Calculated properties

We ran ωB97M-V//ωB97X-D3(BJ) on gaseous WCl5(thf)⁻ (anion of: pentachloro(tetrahydrofuran)tungsten) and found that its ground-state spin multiplicity (2S + 1) is 3.
When a substrate-free layer, 0.67 nm thick, parallel to the (100) plane of tetragonal niobium phosphide (NbP) [I4₁md, No. 109] (slab of 4 atomic layers, ordered H adlayer (2.6 atoms/nm²) on the top surface) is calculated with PBEsol on rescaled r²SCAN geometries (remark: this method missed its lab check on elements' work functions), the work function Φ averaged over both faces is 4.62 eV.
We ran HSE06 on r²SCAN geometries on an In atom (neighbours O at 2.09, 2.10, 2.11, 2.20 and 2.26 Å; nearest metal In at 3.24 Å; 5.76 Å from the defect) at an O vacancy holding one H (charge 0; as H on metal; the missing O was bonded to 2 Ga and 1 Zn; nearest metals Ga at 1.7 Å, Ga at 1.9 Å, Zn at 2.6 Å, Ga at 3.0 Å and Ga at 3.2 Å) in amorphous In-Ga-Zn oxide (In:Ga:Zn = 1:2:1) (remark: not checked against measurements; a learned potential made the glass; it may ionize in a larger cell; this method's Ga and In couplings were 30 to 70% too small in two measured radicals; the isotropic part lacks core polarization; this form is never the stable one in HSE06) and found that its A_iso(¹¹⁵In) is 160 MHz, its smallest-magnitude principal value of the ¹¹⁵In hyperfine tensor is 157 MHz, its ¹¹⁵In hyperfine coupling tensor principal component (intermediate in magnitude) is 157 MHz and its principal value of A(¹¹⁵In) with the largest magnitude is 166 MHz.
We ran r²SCAN+rVV10//rev-vdW-DF2 on SiH3N(CH3)2 adsorbed on Si-terminated TaSi2(10-12) precovered with 11.8 Si per nm² (1.53 nm² cell) (remark: the same calculation in rev-vdW-DF2 missed its lab check on clean surfaces) and found that its adsorption energy, with more negative values meaning stronger binding is -1.22 eV.
We ran RPBE//rev-vdW-DF2 on HfH(NH2)Cp adsorbed on Hf/N-terminated HfN(100) (remark: the same calculation in rev-vdW-DF2 missed its lab check) and found that its formation energy relative to Hf(s), CH₄(g), NH₃(g) and H₂(g) is 3.93 eV.
When an O atom (bonded to 3 In; 3.46 Å from the defect) at an O vacancy (charge 0; the missing O was bonded to 3 In and 1 Zn; nearest metals In at 1.8 Å, In at 2.0 Å, Zn at 2.5 Å, In at 2.7 Å and In at 3.5 Å) in a-InZnO (In:Zn = 1:3) is calculated with DFT-r2SCAN (remark: such values missed their lab check; a learned potential made the glass; it may ionize in a larger cell), the ¹⁷O NMR quadrupolar coupling parameter C_Q is 4.65 MHz and the asymmetry parameter η of the electric field gradient tensor is 0.21.
When the reaction Zr(N(CH3)2)* → Zr(CH3NCH2)* + H* on Al-terminated D023-ZrAl3(110) is calculated with harmonic transition-state theory on r²SCAN+rVV10//rev-vdW-DF2 (remark: the same calculation in rev-vdW-DF2 missed its lab check on barriers; the barrier may be too low, as DFT didn't follow the whole path), the log10(kf/s⁻¹) at 200 °C is 4.9, the log10(kf/s⁻¹) at 300 °C is 6.1, the log10(kf/s⁻¹) at 400 °C is 6.9 and the log10 of the backward rate constant in site⁻¹ s⁻¹ at 300 °C and unit coverages is 8.0.
We ran HISS + one-dimensional multiphonon theory with HSE06 coupling on a N vacancy in cubic boron nitride (spin-polarized, total moment 1 μB at charge state +2 and 0 μB at charge state +1) (remark: other routes probably dominate; such values missed their lab check badly, and real capture can be far faster) and found that its direct NMP hole capture cross section, 300 K, charge state +1 is 3.8e-22 cm².
When an In atom (bonded to 4 O; to 5 O without the defect; 2.76 Å from the defect) at an O vacancy (charge +2; the missing O was bonded to 1 In and 3 Zn; nearest metals Zn at 2.0 Å, Zn at 2.1 Å, Zn at 2.5 Å, In at 2.8 Å and In at 2.9 Å) in a-InZnO (In:Zn = 1:2) is calculated with DFT-r2SCAN (remark: such values missed their lab check, which had only other elements; a learned potential made the glass; includes a lasting rearrangement of the glass), the ¹¹⁵In NQCC (C_Q) is 209 MHz and the asymmetry parameter η of the electric field gradient tensor is 0.46.
When single Sr atom on unsupported 1H-phase MoSe₂ monolayer with a pore left by removing one Mo and its full shell of six Se is calculated with rev-vdW-DF2 on r²SCAN+rVV10 geometries (remark: not checked against measurements; the empty opening is metastable; leaving the opening costs more), the energy barrier for passing through the monolayer from the landing site is 0.43 eV.
When gaseous S(NMe2)2 (name: bis(dimethylamido)sulfur) is calculated with CCSD(T)//ωB97X-D3(BJ) (remark: not checked against measurements; the ion is at best metastable), the adiabatic electron affinity (AEA) with the anion as a loose complex of fragments is -0.41 eV and the vertical detachment energy (VDE) of the anion as a loosely bound fragment complex is 2.07 eV.
When a single aluminum adatom at a close-packed step of Rh(100) is calculated with transition-state theory on PBEsol (remark: the same calculation in r2SCAN+rVV10 missed its lab check on barriers), the rate constant k(25 °C) per path for descent of the step by hopping is 4.5e-10 s⁻¹, the rate constant k(100 °C) per path for descent of the step by hopping is 1.3e-05 s⁻¹, the rate constant k(250 °C) per path for descent of the step by hopping is 1.7 s⁻¹ and the rate constant k(400 °C) per path for descent of the step by hopping is 1100 s⁻¹.